an isolated pair of neutral F and Tl atoms, lowest electronic state found, relative to the separate atoms
functional: scalar-relativistic LDA
remark: not checked against measurements
interaction energy (0.6 Å apart): 623.6 eV
interaction energy (0.7 Å apart): 361.8 eV
interaction energy (0.8 Å apart): 217.6 eV

an isolated pair of neutral P and Zr atoms, lowest electronic state found, relative to the separate atoms
functional: scalar-relativistic ωB97M-V
remark: not checked against measurements
interaction energy (0.2 Å apart): 10992.8 eV
interaction energy (0.25 Å apart): 6735.8 eV
interaction energy (0.3 Å apart): 4395.0 eV
interaction energy (0.35 Å apart): 3036.2 eV
interaction energy (0.4 Å apart): 2191.6 eV
interaction energy (0.45 Å apart): 1598.3 eV

an isolated pair of neutral F and W atoms, lowest electronic state found, relative to the separate atoms
functional: scalar-relativistic ωB97M-V
remark: not checked against measurements; lacks spin-orbit coupling, which matters here
interaction energy (1.4 Å apart): 1.447 eV
interaction energy (1.5 Å apart): -2.006 eV
interaction energy (1.6 Å apart): -3.928 eV

an isolated pair of neutral Ge and Rh atoms, lowest electronic state found, relative to the separate atoms
functional: scalar-relativistic PBE0
remark: not checked against measurements
interaction energy (0.3 Å apart): 8992.3 eV
interaction energy (0.35 Å apart): 6006.1 eV
interaction energy (0.4 Å apart): 4179.8 eV
interaction energy (0.45 Å apart): 3023.5 eV
interaction energy (0.5 Å apart): 2169.6 eV
interaction energy (0.6 Å apart): 1141.9 eV

isolated Ca⁰–Kr⁰ atom pair, zero of energy at infinitely separated atoms, lowest electronic state obtained
functional: scalar-relativistic CCSD(T)
remark: not checked against measurements
interaction energy (2.8 Å apart): 0.530 eV
interaction energy (3 Å apart): 0.354 eV
interaction energy (3.25 Å apart): 0.220 eV
interaction energy (3.5 Å apart): 0.134 eV
interaction energy (3.75 Å apart): 0.076 eV
interaction energy (4 Å apart): 0.038 eV

an isolated pair of neutral K and Ti atoms, lowest electronic state found, relative to the separate atoms
functional: scalar-relativistic ωB97M-V
remark: not checked against measurements
interaction energy (1.1 Å apart): 57.82 eV
interaction energy (1.2 Å apart): 39.73 eV
interaction energy (1.3 Å apart): 27.51 eV
interaction energy (1.4 Å apart): 19.02 eV
interaction energy (1.5 Å apart): 13.09 eV
interaction energy (1.6 Å apart): 8.992 eV

an isolated pair of neutral Cr and Zr atoms, lowest electronic state found, relative to the separate atoms
functional: scalar-relativistic r2SCAN
remark: not checked against measurements; r2SCAN's free Zr atom has a configuration that isn't the lowest in CCSD(T)
interaction energy (0.9 Å apart): 171.9 eV
interaction energy (1 Å apart): 100.8 eV
interaction energy (1.1 Å apart): 59.63 eV
interaction energy (1.2 Å apart): 34.85 eV
interaction energy (1.3 Å apart): 19.70 eV
interaction energy (1.4 Å apart): 10.58 eV

isolated H⁰–Cd⁰ atom pair, zero of energy at infinitely separated atoms, lowest electronic state obtained
functional: scalar-relativistic Hartree-Fock
remark: not checked against measurements
interaction energy (0.6 Å apart): 62.07 eV
interaction energy (0.7 Å apart): 36.71 eV
interaction energy (0.8 Å apart): 22.58 eV
interaction energy (0.9 Å apart): 14.10 eV
interaction energy (1 Å apart): 8.724 eV
interaction energy (1.1 Å apart): 5.210 eV

isolated Cr⁰–Pd⁰ atom pair, zero of energy at infinitely separated atoms, lowest electronic state obtained
functional: scalar-relativistic r2SCAN
remark: not checked against measurements
interaction energy (1.2 Å apart): 43.49 eV
interaction energy (1.3 Å apart): 26.65 eV
interaction energy (1.4 Å apart): 16.37 eV
interaction energy (1.5 Å apart): 9.558 eV
interaction energy (1.6 Å apart): 5.065 eV
interaction energy (1.8 Å apart): 0.526 eV

isolated C⁰–Nb⁰ atom pair, zero of energy at infinitely separated atoms, lowest electronic state obtained
functional: scalar-relativistic MP2
remark: not checked against measurements
interaction energy (0.9 Å apart): 59.77 eV
interaction energy (1 Å apart): 32.52 eV
interaction energy (1.1 Å apart): 15.96 eV
interaction energy (1.2 Å apart): 6.164 eV
interaction energy (1.3 Å apart): 0.337 eV
interaction energy (1.4 Å apart): -3.088 eV

an isolated pair of neutral Tc and Hf atoms, lowest electronic state found, relative to the separate atoms
functional: scalar-relativistic LDA
remark: not checked against measurements
interaction energy (0.8 Å apart): 593.0 eV
interaction energy (0.9 Å apart): 345.7 eV
interaction energy (1 Å apart): 202.5 eV

isolated V⁰–Os⁰ atom pair, zero of energy at infinitely separated atoms, lowest electronic state obtained
functional: scalar-relativistic LDA
remark: not checked against measurements; lacks spin-orbit coupling, which matters here
interaction energy (1 Å apart): 121.9 eV
interaction energy (1.1 Å apart): 68.65 eV
interaction energy (1.2 Å apart): 36.66 eV
interaction energy (1.3 Å apart): 17.25 eV
interaction energy (1.4 Å apart): 5.771 eV
interaction energy (1.5 Å apart): -0.810 eV

isolated Ca⁰–V⁰ atom pair, zero of energy at infinitely separated atoms, lowest electronic state obtained
functional: scalar-relativistic ωB97M-V
remark: not checked against measurements
interaction energy (1.1 Å apart): 49.03 eV
interaction energy (1.2 Å apart): 32.35 eV
interaction energy (1.3 Å apart): 21.32 eV
interaction energy (1.4 Å apart): 14.02 eV
interaction energy (1.5 Å apart): 9.297 eV
interaction energy (1.6 Å apart): 6.155 eV

an isolated pair of neutral He and S atoms, lowest electronic state found, relative to the separate atoms
functional: scalar-relativistic r2SCAN
remark: not checked against measurements
interaction energy (2 Å apart): 0.561 eV
interaction energy (2.2 Å apart): 0.284 eV
interaction energy (2.4 Å apart): 0.140 eV
interaction energy (2.6 Å apart): 0.068 eV
interaction energy (2.8 Å apart): 0.033 eV

an isolated pair of neutral Na and Ta atoms, lowest electronic state found, relative to the separate atoms
functional: scalar-relativistic r2SCAN
remark: not checked against measurements; lacks spin-orbit coupling, which matters here
interaction energy (1.5 Å apart): 12.02 eV
interaction energy (1.6 Å apart): 8.212 eV
interaction energy (1.8 Å apart): 4.015 eV
interaction energy (2 Å apart): 1.960 eV
interaction energy (2.2 Å apart): 0.628 eV
interaction energy (2.4 Å apart): -0.123 eV

isolated Al⁰–Xe⁰ atom pair, zero of energy at infinitely separated atoms, lowest electronic state obtained
functional: scalar-relativistic LDA
remark: not checked against measurements
interaction energy (2 Å apart): 4.146 eV
interaction energy (2.2 Å apart): 1.962 eV
interaction energy (2.4 Å apart): 0.849 eV
interaction energy (2.6 Å apart): 0.283 eV
interaction energy (2.8 Å apart): 0.005 eV
interaction energy (3 Å apart): -0.119 eV

isolated N⁰–Al⁰ atom pair, zero of energy at infinitely separated atoms, lowest electronic state obtained
functional: scalar-relativistic r2SCAN
remark: not checked against measurements
interaction energy (0.7 Å apart): 88.97 eV
interaction energy (0.8 Å apart): 57.35 eV
interaction energy (0.9 Å apart): 37.28 eV
interaction energy (1 Å apart): 23.22 eV
interaction energy (1.1 Å apart): 13.21 eV
interaction energy (1.2 Å apart): 6.460 eV

isolated I⁰–Ta⁰ atom pair, zero of energy at infinitely separated atoms, lowest electronic state obtained
functional: scalar-relativistic Hartree-Fock
remark: not checked against measurements
interaction energy (0.9 Å apart): 479.9 eV
interaction energy (1 Å apart): 310.9 eV

isolated Na⁰–Fe⁰ atom pair, zero of energy at infinitely separated atoms, lowest electronic state obtained
functional: scalar-relativistic ωB97M-V
remark: not checked against measurements
interaction energy (1.6 Å apart): 4.159 eV
interaction energy (1.8 Å apart): 1.820 eV
interaction energy (2 Å apart): 0.650 eV
interaction energy (2.2 Å apart): -0.002 eV
interaction energy (2.4 Å apart): -0.341 eV

an isolated pair of neutral Ru atoms, lowest electronic state found, relative to the separate atoms
functional: scalar-relativistic PBE0
remark: not checked against measurements
interaction energy (1.3 Å apart): 36.03 eV
interaction energy (1.4 Å apart): 19.25 eV
interaction energy (1.5 Å apart): 9.309 eV
interaction energy (1.6 Å apart): 3.626 eV
interaction energy (1.8 Å apart): -0.883 eV
interaction energy (2 Å apart): -1.764 eV

isolated S⁰–Lu⁰ atom pair, zero of energy at infinitely separated atoms, lowest electronic state obtained
functional: scalar-relativistic CCSD(T)
remark: not checked against measurements
interaction energy (2 Å apart): -4.141 eV

isolated Kr⁰–Pd⁰ atom pair, zero of energy at infinitely separated atoms, lowest electronic state obtained
functional: scalar-relativistic PBE0
remark: not checked against measurements
interaction energy (1.3 Å apart): 47.54 eV
interaction energy (1.4 Å apart): 30.53 eV
interaction energy (1.5 Å apart): 19.50 eV
interaction energy (1.6 Å apart): 12.28 eV
interaction energy (1.8 Å apart): 4.536 eV
interaction energy (2 Å apart): 1.407 eV

isolated Mo⁰–Ag⁰ atom pair, zero of energy at infinitely separated atoms, lowest electronic state obtained
functional: scalar-relativistic LDA
remark: not checked against measurements
interaction energy (0.7 Å apart): 953.3 eV
interaction energy (0.8 Å apart): 555.3 eV
interaction energy (0.9 Å apart): 330.0 eV
interaction energy (1 Å apart): 202.2 eV
interaction energy (1.1 Å apart): 127.1 eV
interaction energy (1.2 Å apart): 80.89 eV

an isolated pair of neutral Pd and In atoms, lowest electronic state found, relative to the separate atoms
functional: scalar-relativistic CCSD(T)
remark: not checked against measurements
interaction energy (1.5 Å apart): 27.60 eV
interaction energy (1.6 Å apart): 16.66 eV
interaction energy (1.8 Å apart): 4.989 eV
interaction energy (2 Å apart): 0.217 eV
interaction energy (2.2 Å apart): -1.563 eV

isolated Br⁰–Y⁰ atom pair, zero of energy at infinitely separated atoms, lowest electronic state obtained
functional: scalar-relativistic Hartree-Fock
remark: not checked against measurements
interaction energy (0.3 Å apart): 8676.1 eV
interaction energy (0.35 Å apart): 5853.1 eV
interaction energy (0.4 Å apart): 4053.5 eV
interaction energy (0.45 Å apart): 2928.2 eV
interaction energy (0.5 Å apart): 2183.6 eV
interaction energy (0.6 Å apart): 1165.3 eV

isolated N⁰–Ga⁰ atom pair, zero of energy at infinitely separated atoms, lowest electronic state obtained
functional: scalar-relativistic LDA
remark: not checked against measurements
interaction energy (0.9 Å apart): 46.83 eV
interaction energy (1 Å apart): 27.02 eV
interaction energy (1.1 Å apart): 14.53 eV
interaction energy (1.2 Å apart): 6.795 eV
interaction energy (1.3 Å apart): 2.163 eV
interaction energy (1.4 Å apart): -0.459 eV

an isolated pair of neutral Al and Pt atoms, lowest electronic state found, relative to the separate atoms
functional: scalar-relativistic PBE0
remark: not checked against measurements
interaction energy (0.25 Å apart): 9506.4 eV
interaction energy (0.3 Å apart): 6079.2 eV
interaction energy (0.35 Å apart): 4087.2 eV
interaction energy (0.4 Å apart): 2851.0 eV
interaction energy (0.45 Å apart): 2031.6 eV
interaction energy (0.5 Å apart): 1471.0 eV

isolated B⁰–S⁰ atom pair, zero of energy at infinitely separated atoms, lowest electronic state obtained
functional: scalar-relativistic LDA
remark: not checked against measurements
interaction energy (0.7 Å apart): 88.84 eV
interaction energy (0.8 Å apart): 56.69 eV
interaction energy (0.9 Å apart): 33.71 eV
interaction energy (1 Å apart): 17.62 eV
interaction energy (1.1 Å apart): 7.006 eV
interaction energy (1.2 Å apart): 0.366 eV

an isolated pair of neutral O and Xe atoms, lowest electronic state found, relative to the separate atoms
functional: scalar-relativistic Hartree-Fock
remark: not checked against measurements
interaction energy (0.5 Å apart): 873.0 eV
interaction energy (0.6 Å apart): 500.7 eV
interaction energy (0.7 Å apart): 307.5 eV
interaction energy (0.8 Å apart): 196.0 eV
interaction energy (0.9 Å apart): 124.1 eV
interaction energy (1 Å apart): 76.59 eV

isolated Si⁰–Cs⁰ atom pair, zero of energy at infinitely separated atoms, lowest electronic state obtained
functional: scalar-relativistic ωB97M-V
remark: not checked against measurements
interaction energy (0.25 Å apart): 8087.1 eV
interaction energy (0.3 Å apart): 5394.8 eV
interaction energy (0.35 Å apart): 3698.0 eV
interaction energy (0.4 Å apart): 2595.4 eV
interaction energy (0.45 Å apart): 1882.6 eV
interaction energy (0.5 Å apart): 1410.1 eV

an isolated pair of neutral Tc and Pd atoms, lowest electronic state found, relative to the separate atoms
functional: scalar-relativistic MP2
remark: not checked against measurements; far from CCSD(T), as second order isn't enough
interaction energy (1.6 Å apart): 8.612 eV

isolated Te⁰–Pt⁰ atom pair, zero of energy at infinitely separated atoms, lowest electronic state obtained
functional: scalar-relativistic PBE0
remark: not checked against measurements
interaction energy (0.4 Å apart): 8694.9 eV
interaction energy (0.45 Å apart): 6054.8 eV
interaction energy (0.5 Å apart): 4367.6 eV
interaction energy (0.6 Å apart): 2439.9 eV
interaction energy (0.7 Å apart): 1407.8 eV
interaction energy (0.8 Å apart): 835.2 eV